First-principles data

Task: estimate the r2SCAN+D3(BJ) result for SnSTe in R3m.
Answer: cell volume per atom 27 Å3/atom

Task: estimate the PET-OMAD-S (machine-learned potential) result for Al$_8$O$_8$TeSe$_3$ in C2/m.
Answer: cell volume per atom 15 Å3/atom

Task: estimate the DFT (PBEsol) result for TiVO$_4$ in P2$_1$/m (-1% [010] uniaxial strain).
Answer: cell volume per atom 16 Å3/atom

Q: What does rev-vdW-DF2 give for MgSn$_3$O$_4$ in P4/mmm?
A: The cell volume per atom is 17 Å3/atom.